[SevenNet-l3i5 (machine-learned potential)] CsScSSe (R3m) (remark: without LO-TO splitting): highest phonon wavenumber at q = 0 (without LO–TO splitting) = 275 cm⁻¹
[PBEsol] Pb4MnSe4Te (I-4) (remark: without LO-TO splitting): highest phonon wavenumber at q = 0 (without LO–TO splitting) = 207 cm⁻¹
[PET-OMAD-S (machine-learned potential)] Li3Nb2S11 (C2/c) (remark: without LO-TO splitting): highest phonon wavenumber at q = 0 (without LO–TO splitting) = 517 cm⁻¹
[HSE06+D3(BJ)] C6H15N3O7 (P21) (remark: without LO-TO splitting): highest phonon wavenumber at q = 0 (without LO–TO splitting) = 3459 cm⁻¹
[PBEsol] Sc5Zn4Al (P4/mmm) (remark: without LO-TO splitting): highest phonon wavenumber at q = 0 (without LO–TO splitting) = 283 cm⁻¹
[MACE-MPA-0 (machine-learned potential)] In4CuO7 (C2/m) (remark: without LO-TO splitting): highest phonon wavenumber at q = 0 (without LO–TO splitting) = 664 cm⁻¹
[r2SCAN] MnFeRhGe (F-43m) (remark: without LO-TO splitting): highest phonon wavenumber at q = 0 (without LO–TO splitting) = 259 cm⁻¹
[SevenNet-0 (machine-learned potential)] ZrTeF2 (Pmmn) (remark: without LO-TO splitting): highest phonon wavenumber at q = 0 (without LO–TO splitting) = 339 cm⁻¹